DFT results

At the DFT-r2SCAN level, a Ga atom (bonded to 4 O; 3.45 Å from the defect) at an O vacancy (charge 0; the missing O was bonded to 1 In, 1 Ga and 1 Zn; nearest metals Ga at 1.8 Å, In at 2.1 Å, Zn at 2.4 Å, Ga at 2.8 Å and Ga at 3.2 Å) in a-InGaZnO4 (remark: not checked against measurements; a learned potential made the glass; it may ionize in a larger cell; with the core hole its sign may differ) shows an initial-state Ga 1s binding-energy shift (relative to its element's mean in the defect-free film) of -0.01 eV and an initial-state Ga 1s binding-energy shift (relative to the same atom without the defect) of -0.05 eV.